Computed values

[r2SCAN] Zr₃B₄P (space group P6̄m2, No. 187), spin-orbit: if heavy: electrical resistivity of a square nanowire 8 nm wide at 300 K (r2SCAN, with any SOC correction) = 24.2 μΩ-cm